Computed values

a-SiCN:H (21 at.% H, Si₄₆N₃₂C₂₆H₂₈), reaction Si-H + HBr → Si-Br + H2 of one molecule with one Si-H bond, at one 1.49 Å bond picked for a low transition state, with the attacked Si bonded to H at 1.49, N at 1.81, C at 1.94 and C at 2.13 Å, and the leaving H to 1 Si by r2SCAN on r2SCAN+rVV10 geometries (remark: barely checked against measurements; the glass is a bond-switching model; this glass's gap and easiest reactions may be those of defects; probably about 0.2 eV too low, to judge by coupled cluster on molecules; the highest of 2 saddles) -> transition-state energy (relative to the free gas and the empty glass) 0.45 eV, activation barrier (from the molecule's lowest state beside the bond) 0.61 eV
bare amorphous Al2O3, C atom (in C2H3O2; bonded to 3 H and C) of reacted acetic acid (split into C2H3O2 (on Al) and H (on O)), coverage 0.90 per nm² by r2SCAN on r2SCAN+rVV10 geometries (remark: one small patch, and a learned potential made the glass; other products may be lower) -> Bader charge of C (ground state) 0.06 e, Bader charge of C (with the core hole, counting its charge) -1.12 e, adsorbate's gain of Bader electrons with the core hole (which overstates the charge transfer) 0.08
tetragonal (P42/nmc) HfO2 with Na on 6.25% of the cation sites and compensating vacancies on 4.69% of the O sites, stress-free, one quasi-random Hf30Na2O61 cell by HSE (remark: the same calculation in r2SCAN+rVV10 missed its lab check; the tetragonal cell is distorted, and is tetragonal only on average) -> mean static permittivity (at fixed strain) 26.6, lowest principal static permittivity (at fixed strain) 23.0, middle principal static permittivity (at fixed strain) 24.2, highest principal static permittivity (at fixed strain) 32.6
hydroxylated rutile SnO₂(110) with 4.7 terminal and 4.7 bridging OH groups per nm², reaction O-H* + Sn(dmamp)2 → O-Sn(dmamp)* + Hdmamp (first ligand exchange; dmamp = 1-dimethylamino-2-methyl-2-propoxo), surface cell area 1.29 nm² by rev-vdW-DF2//r2SCAN+rVV10 (remark: not checked against measurements; sensitive to the slab's thickness) -> adsorption energy before reaction (negative if bound) -1.67 eV, reaction energy (from the separated reactants to the separated products) -0.71 eV, reaction energy (from the separated reactants to the separated products, at the best site found) -0.84 eV, reaction energy (from the separated reactants to the adsorbed products, before desorption) -1.22 eV, desorption energy of the gaseous product 0.51 eV
fluorinated monoclinic ZrO₂(001), with 7.5 bridging F per nm², after replacing 2.8 O per nm² by 2 F each, removal of one surface atom as ZrF4(g), surface unit cell of 1.07 nm² by RPBE//r2SCAN+rVV10 (remark: not checked against measurements; a rebuilt layer, which a real surface needn't reach; an upper bound) -> removal energy (at the easiest site found, with any ligands taken from the surface) 1.81 eV
bare (110)-oriented RuAl surface, ordered monolayer of the thiol C11H24OS (R-SH → RS* + ½ H2, R = 11-hydroxyundecyl), areal density 3.99 nm⁻², 1-molecule supercell by BEEF-vdW on rev-vdW-DF2 geometries (remark: this kind of calculation missed its lab check; r2SCAN+rVV10's magnetism here may be an artefact; such changes were mostly too negative) -> change in work function on coating -1.05 eV
wurtzite gallium nitride, Vac_Ga-Fe_Ga complex, spin magnetic moments of 3 and 2 μB in charge states +1 and 0, respectively by HISS (remark: the spin is unsure; may be a broken-symmetry spin state) -> mass-weighted displacement ΔQ between the charge states (+1/0) 1.93 amu^½ Å, largest displacement of an atom between the charge states (+1/0) 0.17 Å
2H-WS2 (space group P63/mmc), N on S's site, 2H polytype, at the measured lattice, charge -1, C3v symmetry, local vibrational mode: the 3rd highest of 3, mostly of atoms other than the defect's N, in a phonon gap by r²SCAN -> share of the mode's kinetic energy (on a W 2.02 Å from the defect's N, the highest in share of 3 such) 0.29, share of the mode's kinetic energy (on a W 2.02 Å from the defect's N, the 2nd highest in share of 3 such) 0.28, share of the mode's kinetic energy (on a W 2.02 Å from the defect's N, the 3rd highest in share of 3 such) 0.26